First-principles data

formula & case & method & remark & result \\
\hline
(11-20) surface of 4H-SiC with H adsorbed on the remaining sites & reaction CH3Cl(g) → CH3* + Cl* (dissociative adsorption; CH3 goes to the C atom and Cl to the Si atom) at two bonded surface atoms (bare Si and bare C), simulation box cross-sectional area: 1.07 nm2 & r2SCAN+rVV10 & charges from the smooth valence density & TS Bader charge summed over the atoms from the gas -0.32 e; total Bader charge of the atoms that came from the gas, with the products adsorbed -0.74 e \\
clean AlN(11-20) & reaction AlCl3(g) → AlCl2* + Cl* (dissociative adsorption; AlCl2 goes to the N atom and Cl to the Al atom) at two bonded surface atoms (bare Al and bare N), 1.07 nm² cell & r2SCAN+rVV10 & charges from the smooth valence density & total Bader charge of the atoms that came from the gas, with the products adsorbed -0.12 e \\
bare m-ZrO2(-111) & reaction InMe3 → InMe2* + Me* (dissociative adsorption), simulation box cross-sectional area: 1.33 nm2 & r2SCAN+rVV10 & the saddle may be that of another motion; charges from the smooth valence density & TS Bader charge summed over the atoms from the gas 0.13 e \\
bare (0001) surface of hexagonal La2O3 & etch step *LaBr2 + HBr(g) → *LaBr2-Br + H (on 1 O), where Br is shared with La (HBr splitting its H-Br bond; once the site has reacted with 2 HBr), simulation box with 1.20 nm² in-plane area & r2SCAN+rVV10 & the saddle may be that of another motion; charges from the smooth valence density & net charge of the gas-derived atoms at the transition state from Bader analysis 0.02 e \\
adsorbate-free MgO(100) & etch step SF4(g) → F (on 1 Mg) + SF3 (on 2 Mg and 1 O), with the surface's Mg-O parted (SF4 breaking its S-F bond), simulation box with 1.41 nm² in-plane area & r2SCAN+rVV10 & charges from the smooth valence density & total Bader charge of the gas-derived atoms in the adsorbed product state -0.44 e \\
amorphous Al2O3 with an areal fluorine density of 7.2 atoms/nm² & etch step HBr(g) → Br (on 1 Al) + H (on 1 O), with the surface's O-Al and O-Al parted (HBr splitting its H-Br bond, starting over Al and O), simulation box with 1.11 nm² in-plane area & r2SCAN+rVV10 & a surface atom is also pulled from its site; one patch of a glass that a learned potential made; the surface is metastable, as it has a lower form; charges from the smooth valence density & total Bader charge of the gas-derived atoms in the adsorbed product state -0.09 e \\
pristine (10-10) facet of hexagonal wurtzite ZnO & etch step F2(g) → 2 F (each on 2 Zn) (F2 breaking its F-F bond), simulation box with 1.34 nm² in-plane area & r2SCAN+rVV10 & charges from the smooth valence density & total Bader charge of the gas-derived atoms in the adsorbed product state -1.49 e \\
α-quartz SiO2(10-10) with 7.6 vicinal silanols per nm² & etch step (*O)2SiF2 + HF(g) → (*O)SiF3 + *OH (HF breaking the Si-O back bond, with a neighbouring group of the surface as the proton's relay; once the site has reacted with 1 HF), 1.31 nm² cell & r2SCAN+rVV10 & charges from the smooth valence density & net charge of the gas-derived atoms at the transition state from Bader analysis -0.11 e; total Bader charge of the gas-derived atoms in the adsorbed product state -0.13 e \\
GaN(10-10), with one F on each top Ga and one H on each top N & etch step *NH + HF(g) → F (on 1 Ga) + *NH-H (HF splitting its H-F bond), 0.99 nm² cell & r2SCAN+rVV10 & the product has a lower form; charges from the smooth valence density & total Bader charge of the gas-derived atoms in the adsorbed product state -0.19 e \\
bare m-HfO2(-111) & reaction H2S → SH* + H* (dissociative adsorption), simulation box cross-sectional area: 1.31 nm2 & r2SCAN+rVV10 & charges from the smooth valence density & TS Bader charge summed over the atoms from the gas 0.00 e; total Bader charge of the atoms that came from the gas, with the products adsorbed 0.02 e \\
fluorine-modified bixbyite Y2O3(111) with bridging fluorine at an areal density of 3.1 atoms/nm² & etch step *YF + HCl(g) → *YF-Cl + H (on 1 O), where Cl is shared with Y and Y (HCl splitting its H-Cl bond), at a site with one Y that starts bonded to O at 2.21, O at 2.27, O at 2.30, O at 2.32, O at 2.34 and F at 2.40 Å, 1.94 nm² cell & r2SCAN+rVV10 & charges from the smooth valence density & total Bader charge of the gas-derived atoms in the adsorbed product state -0.16 e \\